crystal & space group & system & method & result \\
\hline
Hf$_{2}$AlN & No. 166 & - & DFT (r2SCAN) & optical dielectric constant (real part, 633 nm) 4.3; imaginary part of the dielectric function at 633 nm 22 \\
Co$_{2}$Te$_{5}$ & No. 15 & - & DFT (r2SCAN) & absolute local spin moment on Co including SOC 0.72 μB; net spin moment with SOC 0.99 μB per formula unit \\
Zr$_{4}$Co$_{2}$Al$_{5}$ & No. 10 & - & DFT (r2SCAN) & heat of formation -0.42 eV atom⁻¹ \\
NbFeRu$_{2}$ & No. 225 & - & DFT (r2SCAN) & average QTAIM charge of Nb 1.29 e; average QTAIM charge of Fe 0.49 e; average QTAIM charge of Ru -0.89 e \\
TaV$_{2}$Se$_{2}$S$_{4}$ & No. 156 & - & r²SCAN+SOC & MCA constant -6.17 MJ/m³; MCA energy -3.4 meV per magnetic atom \\
LaSn3 & P63/mmc & - & DFT (r2SCAN) & DOS(E$_{F}$) (with SOC) 0.55 per eV per atom \\
Ca2TiPt3Si4 & P-4m2 & - & DFT (r2SCAN) & mean atoms-in-molecules (AIM) basin volume for Ca 13.0 Å3; mean atoms-in-molecules (AIM) basin volume for Ti 11.1 Å3; mean atoms-in-molecules (AIM) basin volume for Pt 26.4 Å3; mean atoms-in-molecules (AIM) basin volume for Si 15.3 Å3 \\
K2NaBiSb2 & Ibam & 121Sb Mössbauer spectrum & r²SCAN+rVV10 & Sb Mössbauer isomer shift with respect to InSb -0.20 mm/s; antimony nuclear quadrupole coupling e²Qq 11.17 mm/s; zz component of the Sb electric-field-gradient tensor in its principal axis system -25.5 ×10²¹ V/m²; Sb quadrupolar asymmetry parameter η$_{Q}$ 0.82 \\
PbFCl-type BaHBr & - & - & r²SCAN+SOC & valence-band spin splitting Δ$_{v}$ 0.00 meV; valence-band linear Rashba/Dresselhaus spin-splitting coefficient 0.00 eV Å; conduction-electron spin splitting 0.00 meV; conduction band spin splitting parameter α$_{c}$ 0.00 eV Å \\
Sr$_{2}$Cu$_{3}$Al$_{6}$ & No. 189 & - & DFT (r2SCAN) & average QTAIM charge of Sr 1.34 e; average QTAIM charge of Cu -1.80 e; average QTAIM charge of Al 0.45 e \\
YSc$_{2}$SiC & No. 123 & - & DFT (r2SCAN) & shortest Sc–C bond length 2.23 Å; shortest Y–C bond length 2.38 Å; shortest Y–Si bond length 3.15 Å \\
La$_{4}$RuTe$_{3}$ & No. 13 & - & r²SCAN+rVV10 & DOS at E$_{F}$ 0.27 per eV per atom \\
Pd$_{3}$PtSe$_{8}$ & No. 166 & - & r²SCAN+rVV10 & R at λ = 450 nm 51 %; R at λ = 550 nm 53 %; R at λ = 633 nm 50 %; R at λ = 650 nm 50 % \\
MnNi$_{4}$Pt & No. 216 & - & DFT (r2SCAN) & optical dielectric constant (real part, 633 nm) -4.8; imaginary part of the dielectric function at 633 nm 27 \\
C$_{12}$H$_{11}$FeNO$_{5}$S & No. 2 & - & r²SCAN+rVV10 & computed VBM–CBM gap 2.88 eV \\
YPd$_{4}$Ga$_{6}$ & No. 187 & - & DFT (r2SCAN) & optical dielectric constant (real part, 633 nm) -13; imaginary part of the dielectric function at 633 nm 17 \\